First-principles data

Ca2AuBi in Cmcm
functional: DFT-r2SCAN
partial charge on gold from Bader analysis: -0.86 e

Ca₂AuIn in Cmcm
functional: DFT-r2SCAN
partial charge on gold from Bader analysis: -1.17 e